Computed values

gas-phase oxidative addition Rh(EtCp) + SiH2Cl2 → Rh(SiH2Cl)(EtCp)Cl
functional: PW6B95-D3(BJ)//ωB97X-D3(BJ)
remark: the same calculation in ωB97M-V missed its lab check on activation energies
TS enthalpy at 298 K relative to separated reactants (singlet pathway, step 2 of 2): -134.3 kJ mol⁻¹

amorphous Si3N4 with 4.3 NH2 and 4.3 NH per nm², Mo(CO)6 adsorbed on a full inhibitor layer of hexafluoroacetylacetone (enol) (bound by Hhfac + NH2* → C5HO2F6* + NH3; 1.7 per nm²), 1.16 nm² cell
functional: r2SCAN+rVV10
remark: one patch of a glass that a learned potential made; the slab has a lower form
nearest-neighbor distance from the molecule's O to surface H: 2.36 Å
height of the precursor Mo atom above the topmost heavy atom of the undisturbed layer: 0.8 Å
net Bader charge of the adsorbed molecule: 0.01 e

reaction H2* + Br* → HBr* + H* on Si-terminated C54-TiSi2(111)
functional: harmonic transition-state theory on r2SCAN+rVV10//rev-vdW-DF2
remark: the same calculation in rev-vdW-DF2 missed its lab check on barriers; DFT didn't follow the whole path
common logarithm of the rate constant of the forward reaction in s⁻¹ per site, at 200 °C and unit coverages: 0.2
common logarithm of the rate constant of the forward reaction in s⁻¹ per site, at 300 °C and unit coverages: 1.8
common logarithm of the rate constant of the forward reaction in s⁻¹ per site, at 400 °C and unit coverages: 2.9
log₁₀(k_−1/s⁻¹), reverse step, per site with θ = 1 for each reacting adsorbate, T = 300 °C: 10.5

bare (0001) face of ruthenium, reaction HfCp2Cl2 → C10H9Cl2Hf* + H* (by C-H scission; HfCp2Cl2 = dichlorobis(cyclopentadienyl)hafnium) at a full inhibitor layer of acetylacetone (enol) (bound by Hacac → C5H7O2* + ½ H2; 2.5 per nm²), 1.57 nm² cell
functional: rev-vdW-DF2//r2SCAN+rVV10
remark: not checked against measurements; the inhibitors move aside, over an unknown barrier
ΔE, separated reactants → adsorbed products: 0.28 eV

substitutional S on Al sites at the Al<sub>3</sub>Sc(111)/O-terminated α-quartz SiO<sub>2</sub>(0001) coincidence interface, one solute atom per 0.87 nm², matched at 3:4 surface cells, rotated by 30°, SiO2 strained by 1.7% and 1.7%
functional: DFT (r2SCAN)
remark: not checked against measurements; an idealized interface, with no sites tried inside the SiO2; the partner has distorted; a lower structure may exist; the conductor would break within itself first; the fracture surfaces are metastable; the bare oxygen-rich face may have a lower form
fracture-surface segregation energy of a substitutional solute relative to bulk Al<sub>3</sub>Sc, solute on the Al<sub>3</sub>Sc side (negative if bound): -3.23 eV

Al single atom + V_S(top) in free-standing 1H-MoS<sub>2</sub> monolayer
functional: rev-vdW-DF2 on r2SCAN+rVV10 geometries
remark: not checked against measurements; assumes that the spin changes freely
E<sub>a</sub> for penetration of the sheet from above, from the landing site: 4.17 eV
E<sub>a</sub> for penetration of the sheet from below, from the landing site: 3.83 eV

Si(100)-(2×1) with one Cl on each dimer atom and adsorbed ClF<sub>3</sub>, coverage 0.85 per nm², intact
functional: r2SCAN+rVV10
remark: at best metastable, as a reacted form is lower in r2SCAN+rVV10
E<sub>def</sub>,surf: 0.00 eV
adsorbate strain energy (distortion/interaction analysis): 0.00 eV
interaction energy between the distorted adsorbate and distorted surface: -0.24 eV
nonlocal correlation contribution to the adsorption energy (dispersion): -0.14 eV
ΔZPE_ads: 0.01 eV
highest harmonic vibrational frequency of the adsorbate: 738 cm^-1

amorphous InGaZnO4 (cooled at 270 K/ps), Zn atom (bonded to 5 O; 2.53 Å from the defect) at interstitial H (charge -1; as a hydroxyl; nearest metals Zn at 2.5 Å, Ga at 2.8 Å, In at 2.9 Å, Zn at 3.0 Å and Ga at 3.1 Å)
functional: LAK on r2SCAN geometries
remark: such values missed their lab check; a learned potential made the glass; metals trap two of the electrons, and in HSE06 such forms are almost never as stable as charge +1; includes a lasting rearrangement of the glass
C_Q(⁶⁷Zn): 23.4 MHz

beta-Ga<sub>2</sub>O<sub>3</sub> (C2/m), vacant gallium site (Vac<sub>Ga</sub>), charge +1, spin 1, on the Ga site with 4 O at a mean 1.84 Å, about C1 symmetry, nucleus: Ga with 6 O at 1.91 to 2.08 Å, 1.99 Å from the atom with the most spin
functional: PBEsol on HSE06 geometries
remark: a lower, rearranged state exists; the state is in doubt
⁶⁹Ga quadrupole coupling constant: 10.3 MHz
integrated spin magnetization in the atom's Voronoi volume: -0.006 electrons

bare monoclinic HfO2(-111), ordered monolayer of the phosphonic acid C12H11O3P (R-PO(OH)2 → RPO3H* + H*, R = biphenyl-4-yl, H* on a surface anion), 2.29 molecules per nm², 1 per cell
functional: r2SCAN+rVV10 on rev-vdW-DF2 geometries
remark: this kind of calculation missed its lab check; such changes were mostly too negative
work function shift relative to the uncoated surface, from the vacuum potential step in the absence of band bending: -0.97 eV

the Σ57 (227)[1-10] symmetric tilt grain boundary in CsCl-type RhAl
functional: DFT-PBEsol
remark: not checked against measurements
specific grain boundary energy: 1.510 J/m²

BeO (P6<sub>3</sub>mc), IDB* configuration of the (10-10) inversion domain boundary, under 3% tensile strain along the plane's normal, counting the work against that constant stress, repeated every 31 Å
functional: DFT (r2SCAN)
remark: not checked against measurements
calculated narrowing of the energy gap E<sub>g</sub>: 0.041 eV
ΔE<sub>VBM</sub> (E<sub>VBM</sub> minus that of the perfect crystal): 0.027 eV
conduction-band-edge shift with respect to the defect-free crystal, ΔE<sub>CBM</sub>: -0.013 eV

clean alpha-Al<sub>2</sub>O<sub>3</sub> (0001), ordered monolayer of the carboxylic acid C9H18O2 (R-COOH → RCOO* + H*, R = octyl, H* on a surface anion)
functional: r2SCAN+rVV10 on rev-vdW-DF2 geometries
remark: this kind of calculation missed its lab check
SAM packing density with the lowest energy per adsorbate (2.56 vs 3.41 vs 5.11): 3.41 molecules/nm²

bare Mo(110), Al atom (bonded to O and 2 C, and to 2 Mo of the surface) of intact adsorbed AlMe2(OiPr), coverage 0.89 per nm²
functional: r2SCAN on r2SCAN+rVV10 geometries
remark: at best metastable, as a reacted form is lower
ground-state q<sub>Bader</sub>(Al): 2.12 e
Q<sub>Bader</sub> of Al (final state, incl. core-hole charge): 1.50 e
ΔN<sub>Bader</sub> of the adsorbate (core-hole state minus ground state, overestimates charge transfer): 1.34

amorphous SiO<sub>2</sub> surface with an OH density of 4.1 nm⁻², inhibitor layer of (3-aminopropyl)triethoxysilane (bound by APTES + H* → SiC7H18NO2* + C2H6O), 1.45 nm² cell
functional: HSE06-D3(BJ)//r2SCAN+rVV10
remark: r2SCAN+rVV10 missed its lab check on layers' densities and losses; one patch of a glass that a learned potential made; the slab has a lower form
number of molecules per unit area at saturation (until sites run out or further molecules gain over 0.6 eV less than the first): 1.4 molecules per nm²

gas-phase dissociative ionization e⁻ + AlH(nBu) → Al(nBu) + H⁺ + 2 e⁻
functional: CCSD(T)//ωB97X-D3(BJ)
remark: not checked against measurements
thermochemical threshold at 0 K: 15.59 eV

amorphous multicomponent oxide with In, Ga and Zn cations in a mole ratio of 2:1:1, O atom (neighbours Ga at 1.82 Å (which has 4 O), Zn at 1.99 Å (4 O), In at 2.09 Å (5 O); 2.85 Å from the defect) at an O vacancy (charge +2; the missing O was bonded to 2 In and 1 Ga; nearest metals In at 2.2 Å, Ga at 2.9 Å, Zn at 3.2 Å, In at 3.4 Å and Ga at 3.8 Å)
functional: LAK on r2SCAN geometries
remark: such values missed their lab check; a learned potential made the glass
¹⁷O quadrupole coupling constant (C_Q): 5.43 MHz
electric field gradient asymmetry parameter: 0.25

amorphous In-Ga-Zn oxide (In:Ga:Zn = 1:4:1), O atom (bonded to 2 Ga and 1 Zn at 1.83 to 2.07 Å), defect-free, quenched sample 1
functional: r2SCAN with semicore states
remark: such values missed their lab check; a learned potential made the glass
¹⁷O quadrupole coupling constant (C_Q): 4.78 MHz

an adatom of O on free-standing monolayer GaS
functional: rev-vdW-DF2
remark: the same atoms are lower as another defect; not checked against measurements
E<sub>f</sub>(q = 0), O<sub>2</sub> gas reference: -0.29 eV

Ta(CH<sub>3</sub>OH)(NH)* → Ta(NH)* + CH<sub>3</sub>OH* on the N-terminated ε-TaN(10-11) surface
functional: harmonic transition-state theory on optB88-vdW//rev-vdW-DF2
remark: the same calculation in rev-vdW-DF2 missed its lab check on barriers
log10(k<sub>1</sub>/s⁻¹), forward step, T = 200 °C: 1.3
log10(k<sub>1</sub>/s⁻¹), forward step, T = 300 °C: 3.4
log10(k<sub>1</sub>/s⁻¹), forward step, T = 400 °C: 4.9
log₁₀(k_−1/s⁻¹), reverse step, per site with θ = 1 for each reacting adsorbate, T = 300 °C: 2.1

the reaction IrF2* → IrF* + F* on Al/Ir-terminated IrAl(110)
functional: r2SCAN+rVV10//rev-vdW-DF2
remark: the same calculation in rev-vdW-DF2 missed its lab check; the surface itself rearranges
forward barrier E<sub>a</sub>,fwd, referenced to the adsorbed reactant: 0.64 eV

amorphous multicomponent oxide with In, Ga and Zn cations in a mole ratio of 5:1:3, O atom (neighbours Ga at 1.95 Å (which has 4 O), In at 2.10 Å (6 O), In at 2.12 Å (6 O); 3.27 Å from the defect) at an O vacancy (charge 0; the missing O was bonded to 1 Ga and 2 Zn; nearest metals Ga at 1.6 Å, Zn at 1.7 Å, Zn at 1.7 Å, Zn at 3.0 Å and Zn at 3.2 Å)
functional: LAK with a full core hole on r2SCAN geometries
remark: such values missed their lab check; a learned potential made the glass
defect-induced shift of the same atom's O K-edge onset: -0.23 eV
O K-edge absorption centroid shift relative to the same atom without the defect: 0.11 eV

amorphous SiO<sub>2</sub> film on amorphous InGaZnO<sub>4</sub>, Si atom (bonded to 4 O at 1.57 to 1.70 Å; 2.1 Å from the defect's centre; 1.2 Å into the amorphous SiO2 from the interface) at an O vacancy with added 2 H (charge +4; 0.8 Å into the amorphous SiO2 from the interface) in a stack
functional: hybrid DFT (HSE06)
remark: one small model of the interface; includes a wider rearrangement of the stack; the passivant doesn't stay bonded at the defect
Si IAO charge (ground state): 1.78 e

initially clean Ge(100)-p(2×2) with buckled dimers after adsorption of 6.3 HF molecules per nm², removal of one surface atom as GeF2(g), 1.28 nm² cell
functional: r2SCAN+rVV10
remark: not checked against measurements; a rebuilt layer, which a real surface needn't reach; an upper bound
lowest-energy removal cost among the sites examined, any ligands taken off the surface: 2.50 eV

the gas-phase reaction MoCp2H2 → MoCp2H + H
functional: ωB97M(2)//PBE0-D3(BJ)
remark: not checked against measurements
reaction enthalpy for bond cleavage at 298 K: 290.4 kJ mol⁻¹

(0001) Al<sub>0.25</sub>Ga<sub>0.75</sub>N capped with Al<sub>2</sub>O<sub>3</sub>, O atom (bonded to 4 Al at 1.78 to 2.07 Å; 4.9 Å into the amorphous Al2O3 from the interface at the Ga face (0001) of Al0.25Ga0.75N) in a stack
functional: r2SCAN ΔSCF on HSE06 geometries
remark: atoms' shifts narrowly missed their lab check; one small model of the interface; the glass has partly ordered
O 1s XPS peak shift towards higher binding energy from the average position inside the amorphous Al<sub>2</sub>O<sub>3</sub>: -0.11 eV

Si(001)-(2×1) with all other surface sites capped by H, reaction Cl* + H* → HCl(g) (recombinative desorption) at neighbouring atoms of two dimers in one row (Si-Cl and Sn-H), 2.36 nm² cell
functional: rev-vdW-DF2//r2SCAN+rVV10
remark: not checked against measurements
overall reaction energy, products separated: 2.21 eV
energy change of reaction up to the adsorbed products: 1.89 eV
desorption energy of the gaseous product: 0.32 eV

O⁻ formation from gaseous SbO<sub>2</sub>F by electron-induced ion-pair dissociation, leaving SbOF⁺
functional: B2GP-PLYP-D3(BJ)//ωB97X-D3(BJ)
remark: not checked against measurements
thermochemical threshold at 0 K: 11.15 eV

α-TeO<sub>2</sub>, substitutional hydrogen on the oxygen site (H<sub>O</sub>), with the pure elements as reservoirs
functional: rev-vdW-DF2 with HSE06 band edges
remark: not checked against measurements
formation energy with the Fermi level at midgap: 2.48 eV
equilibrium charge state for a mid-gap Fermi level: 1 e

CH<sub>3</sub>CH<sub>2</sub>I* dissociation to CH<sub>2</sub>CH<sub>2</sub>I* + H* at the (111) surface of copper
functional: rev-vdW-DF2
remark: a reactant or product has no intact minimum
C–H distance in the transition state, breaking bond: 1.78 Å
imaginary frequency of the transition state (magnitude, rigid slab): 771 cm^-1
net Bader charge of the adsorbate at the transition state: -0.20 e
E<sub>ZPE</sub>(TS) − E<sub>ZPE</sub>(IS): -0.18 eV

adsorbed layer of SiH<sub>3</sub> on Si-terminated Mo<sub>3</sub>Si(110), 1.35 nm² cell
functional: r2SCAN+rVV10//rev-vdW-DF2
remark: not checked against measurements; lies above a mixture of thinner and denser layers in rev-vdW-DF2
integral formation energy per adsorbate at 7.4 nm⁻², SiH<sub>4</sub>(g)/H<sub>2</sub>(g) references: -0.48 eV

atomic Cl adsorbed on a free monolayer of MoS2, with one top S in 16 missing, coverage 0.72 per nm²
functional: RPBE-D3//r2SCAN+rVV10
remark: not checked against measurements
E<sub>ads</sub> (negative for stable adsorption): -2.85 eV
energy of adsorption from half an isolated Cl<sub>2</sub> molecule: -1.56 eV